With PBEsol, we obtain for the (100) surface of HgSO4 (Pmn21) (6.6 Å film) a surface energy σ of 0.3 J/m^2.
With PET-OMat-S (machine-learned potential), we obtain for L10 NiPt(110) (11.5 Å film) a surface energy σ of 2.1 J/m^2.
Calculations on the (11-20) surface of LiGaAsI (R3m) (10.4 Å film) with PBE yield a surface energy σ of 0.3 J/m^2.
With PET-OMAD-S (machine-learned potential), we obtain for the (001) surface of Ta2WSi6 (C222) (19.7 Å film) a surface energy σ of 2.2 J/m^2.
With PET-MAD-S 1.6 (machine-learned potential), we obtain for the (010) surface of In3AlAs4 (Cm) (10.5 Å film) a surface energy σ of 0.6 J/m^2.
Calculations on the (001) face of yttrium scandium nitride YSc2N3 (Cmcm, orthorhombic) (9.3 Å film) with PBE yield a surface energy σ of 1.0 J/m^2.
With CHGNet 0.3.0 (machine-learned potential), we obtain for the (11-20) surface of SrPbTe2 (R-3m) (7.1 Å film) a surface energy σ of 0.3 J/m^2.
Calculations on the (100) face of sodium aluminum silicide NaAlSi (P4/nmm, tetragonal) (8.1 Å film) with r2SCAN (remark: doubtful: it includes the strain energy of another functional's geometry) yield a surface energy σ of 0.7 J/m^2.